At the r2SCAN+rVV10 level, Ba2TiSe4 in I4/mmm shows a 11 component of the elastic stiffness tensor in Voigt notation of 99.6 GPa, a 12 component of the elastic stiffness tensor in Voigt notation of 35.1 GPa, a 13 component of the elastic stiffness tensor in Voigt notation of 30.4 GPa, a 33 component of the elastic stiffness tensor in Voigt notation of 100 GPa, a 44 component of the elastic stiffness tensor in Voigt notation of 19.7 GPa and a 66 component of the elastic stiffness tensor in Voigt notation of 28.2 GPa.

At the r²SCAN level, AuCa₂P in P2₁/m shows a 11 component of the elastic stiffness tensor in Voigt notation of 98.7 GPa, a 12 component of the elastic stiffness tensor in Voigt notation of 38.7 GPa, a 13 component of the elastic stiffness tensor in Voigt notation of 31.0 GPa, a 22 component of the elastic stiffness tensor in Voigt notation of 89.5 GPa, a 23 component of the elastic stiffness tensor in Voigt notation of 45.3 GPa and a 33 component of the elastic stiffness tensor in Voigt notation of 96.8 GPa.

According to r2SCAN+U, Zn2VO4 in Imma has a 11 component of the elastic stiffness tensor in Voigt notation of 274 GPa, a 12 component of the elastic stiffness tensor in Voigt notation of 116 GPa, a 13 component of the elastic stiffness tensor in Voigt notation of 146 GPa, a 22 component of the elastic stiffness tensor in Voigt notation of 273 GPa, a 23 component of the elastic stiffness tensor in Voigt notation of 163 GPa and a 33 component of the elastic stiffness tensor in Voigt notation of 238 GPa.

According to r²SCAN, Mo₂Ta₂C₃ in C2/m has a 11 component of the elastic stiffness tensor in Voigt notation of 429 GPa, a 12 component of the elastic stiffness tensor in Voigt notation of 149 GPa, a 13 component of the elastic stiffness tensor in Voigt notation of 172 GPa, a 22 component of the elastic stiffness tensor in Voigt notation of 500 GPa, a 23 component of the elastic stiffness tensor in Voigt notation of 127 GPa and a 33 component of the elastic stiffness tensor in Voigt notation of 489 GPa.

According to r²SCAN, zircon-type LuVO4 in I41/amd has a 11 component of the elastic stiffness tensor in Voigt notation of 275 GPa, a 12 component of the elastic stiffness tensor in Voigt notation of 56.2 GPa, a 13 component of the elastic stiffness tensor in Voigt notation of 95.2 GPa, a 33 component of the elastic stiffness tensor in Voigt notation of 326 GPa, a 44 component of the elastic stiffness tensor in Voigt notation of 50.2 GPa and a 66 component of the elastic stiffness tensor in Voigt notation of 23.7 GPa.

At the r2SCAN+U level, IrMnBaO₆ in P312 shows a 11 component of the elastic stiffness tensor in Voigt notation of 200 GPa, a 12 component of the elastic stiffness tensor in Voigt notation of 97.4 GPa, a 13 component of the elastic stiffness tensor in Voigt notation of 62.3 GPa, a 33 component of the elastic stiffness tensor in Voigt notation of 122 GPa, a 44 component of the elastic stiffness tensor in Voigt notation of 35.9 GPa and a 15 component of the elastic stiffness tensor in Voigt notation of -15.9 GPa.

At the r2SCAN+rVV10 level, In₃AgAs₂Te₂ in P4̄m2 shows a 11 component of the elastic stiffness tensor in Voigt notation of 83.3 GPa, a 12 component of the elastic stiffness tensor in Voigt notation of 27.4 GPa, a 13 component of the elastic stiffness tensor in Voigt notation of 43.1 GPa, a 33 component of the elastic stiffness tensor in Voigt notation of 69.9 GPa, a 44 component of the elastic stiffness tensor in Voigt notation of 23.0 GPa and a 66 component of the elastic stiffness tensor in Voigt notation of 12.2 GPa.

At the r²SCAN level, NiCo in Pnma shows a 44 component of the elastic stiffness tensor in Voigt notation of 116 GPa, a 55 component of the elastic stiffness tensor in Voigt notation of 123 GPa and a 66 component of the elastic stiffness tensor in Voigt notation of 64.9 GPa.